DFT results

When ZrGa₂Al (P4/mmm, no. 123) is calculated with DFT-r2SCAN, the L* value is 76, the a* value is 6, the b* is -5 and the CIELAB chroma C* is 8.
We ran r2SCAN+rVV10 on Y₈GeSi₃Te₄ (R3̄m, no. 166) and found that its imaginary part of the interband dielectric function at 0.5 eV is 9.9, its imaginary part of the interband dielectric function at 0.75 eV is 11, its imaginary part of the interband dielectric function at 1 eV is 13, its imaginary part of the interband dielectric function at 1.25 eV is 14, its imaginary part of the interband dielectric function at 1.5 eV is 14 and its imaginary part of the interband dielectric function at 2 eV is 11.